{"formula": "triclinic Ag4Zn2Sn2S2Te5I", "sg": "No. 1", "case": "distant dopant pair", "xc": "r2SCAN+D3(BJ)", "remark": "doubtful", "pair interaction energy E_int (negative values indicate attraction) [eV]": -0.193}
{"formula": "Ni2CuAl", "sg": "Pmmm", "case": "(110) surface, 10.3 Å film", "xc": "r2SCAN meta-GGA", "surface energy σ [J m-2]": 1.83}
{"formula": "rhombohedral AlBAs2", "sg": "No. 160", "case": "neutral point defect As(Al) (site 2 of 2), simulation box of 72 atoms", "xc": "HSE06 hybrid DFT", "calculated max. energy gap near EF [eV]": 1.061, "calculated highest occupied to lowest unoccupied eigenvalue gap [eV]": 1.061}
{"formula": "orthorhombic La5NiTe2 (100)", "sg": "No. 55", "case": "film thickness 8.1 Å", "xc": "HISS", "calculated E_gap [eV]": 0.00}
{"formula": "CuC2NH2Br", "sg": "P-1", "case": "sheet, 1 layer", "xc": "rVV10", "calculated minimum direct band gap [eV]": 0.927}
{"formula": "cubic Sr2RuH6 (111)", "sg": "No. 225", "case": "film thickness 13.0 Å", "xc": "HISS+SOC", "ionisation energy [eV]": 4.46}
{"formula": "tetragonal Ti3Mo2Co", "sg": "No. 123", "xc": "EAM (force field)", "G_Hill [GPa]": 67.72, "Young's modulus E in the Hill approximation [GPa]": 177.2, "stiffness matrix element C11 [GPa]": 224.3, "stiffness matrix element C12 [GPa]": 123.7, "stiffness matrix element C13 [GPa]": 125.8, "stiffness matrix element C33 [GPa]": 192.1}
{"formula": "monoclinic BaSrSn2Se4", "sg": "No. 10", "case": "point defect Ag(Sn) (site 1 of 2), site fraction 1/8", "xc": "r2SCAN meta-GGA", "remark": "doubtful: the moment doesn't fit the electron count, so bands are partly filled on this k-mesh", "total magnetization of the cell [μB]": 0.830, "max. atomic spin moment ms [μB]": 0.062}
{"formula": "MgPt8", "sg": "I4/mmm", "case": "(110) surface, 17.6 Å film", "xc": "r2SCAN meta-GGA", "mean distance to the closest neighbouring atom [Å]": 2.732, "separation of the film's two opposite outermost atomic planes [Å]": 15.61, "shortest interatomic distance [Å]": 2.696}
{"formula": "Ca2Pd4InSn", "sg": "P-3m1", "case": "(10-10) surface, 11.8 Å film", "xc": "AM05", "remark": "doubtful: it includes the strain energy of another functional's geometry", "surface energy σ [J m-2]": 1.25}
{"formula": "orthorhombic HfZr2Co", "sg": "No. 36", "xc": "DFT (PBEsol)", "heat of formation [eV per atom]": -0.23}
{"formula": "trigonal RuCoCu (10-10)", "sg": "No. 164", "case": "film thickness 6.7 Å", "xc": "HSE06 hybrid DFT", "remark": "doubtful: the run may have ended in a false, metastable or unconverged electronic or spin state", "work function [eV]": 4.38}